Calculated properties

At the PBE level, AgAs<sub>2</sub>CaCo [I-4m2] (under biaxial strain of -0.5% in the (001) plane) shows a density of states N(E) averaged over approximately E<sub>F</sub> ± 0.4 eV of 0.687 states/eV per atom, a maximum local spin moment of 1.286 μ_B, an elastic strain energy of 0.194 meV/atom and a mean in-plane stress σ<sub>∥</sub> (positive = tensile) of -0.255 GPa. At the PBEsol level, beta-Si3N4 [P63/m] (+0.75% uniaxial strain along [0001]) shows a hole effective mass (harmonic mean over directions) of 0.991 m₀, an elastic strain energy of 0.841 meV/atom and a uniaxial stress (tension positive) of 3.612 GPa. At the HSEsol level, scandia [R-3c] shows a theoretical minimum direct energy gap of 6.152 eV. Measurements on Sc2O3 (bixbyite, Ia-3) find a band gap of 6.3 eV. According to MACE-MPA-0+D3(BJ) (machine-learned potential), BaO<sub>6</sub>PbZr<sub>2</sub> [Amm2] (under biaxial strain of +3% in the (001) plane) has a mean atomic volume of 15.6 A^3/atom. At the r2SCAN level, BGaP<sub>2</sub> [R3m] (under biaxial strain of -4.5% in the (0001) plane) shows a theoretical band gap of 0.00 eV. At the PBE level, FeW [Cmmm] shows a magnetization M of 0.00 μB per atom. According to LDA, PtNiGeSi [Pm] (-0.75% uniaxial strain along [010]) has a density of states N(E) averaged over approximately E<sub>F</sub> ± 0.2 eV of 0.321 states/eV per atom. At the GW (G0W0@PBE) level, zinc silicon nitride [P3m1] (under biaxial strain of +3.6% in the (0001) plane) shows a theoretical band gap of 1.18 eV. According to LDA, GeSc<sub>2</sub>Se<sub>2</sub>Te<sub>2</sub> [R3m] has a density of states N(E) averaged over approximately E<sub>F</sub> ± 0.2 eV of 0.239 states/eV per atom. At the PBE level, BC<sub>2</sub>N [Pmm2] (under biaxial strain of -1.5% in the (100) plane) shows an elastic strain energy of 8.888 meV/atom and a mean in-plane stress σ<sub>∥</sub> (positive = tensile) of -15.92 GPa. At the PBE level, CaNi2O4 [Cmcm] shows a mean atomic volume of 10.2 A^3/atom. According to r2SCAN, Ge<sub>3</sub>N<sub>8</sub>Sn<sub>3</sub> [P-6] (remark: without LO-TO splitting) has a highest-frequency Γ mode without LO–TO splitting of 870 cm⁻¹. At the PBE level, K<sub>2</sub>PtSSe [Pmmm] (remark: without LO-TO splitting) shows a highest-frequency Γ mode without LO–TO splitting of 324 cm⁻¹. At the PBE level, KS<sub>2</sub>Ti [R-3m] (+3% equibiaxial strain in (11-20), other strain components zero) shows a magnetization M of 0.25 μB per atom. According to LDA, Al<sub>7</sub>NiPt<sub>2</sub>Ru<sub>4</sub> [P4mm] (+2.4% axial strain in the [110] direction) has a theoretical band gap of 0.00 eV. According to r2SCAN, CaGaLi [P-6m2] (remark: without LO-TO splitting) has a highest-frequency Γ mode without LO–TO splitting of 339 cm⁻¹.